According to DFT-HSE06, trigonal RhSn4 [No. 152] (under 0.5 GPa) has a density of states within about 0.4 eV of the Fermi level of 0.245 states/eV per atom.